Simulation summary

* hydroxylated m-HfO₂(001) at a bridging OH coverage of 7.6 nm⁻², surface Hf atom (bonded to 6 O, and to Cl of the adsorbate; 1.1 Å below the adsorbate-free surface's top heavy atom) beside the adsorbed product of the step O-H* + TaCl5 → O-TaCl4* + HCl, surface coverage 0.95 nm⁻²: r2SCAN ΔSCF on r2SCAN+rVV10 geometries (remark: its lab check passed, but had no case like this; its calibration, in a metal, may not carry over; the product may have lower forms; less sure for a transition metal in a compound) core-level Hf 4f7/2 binding energy (from the vacuum level of the adsorbate-free surface, calibrated to one measured line) 21.70 eV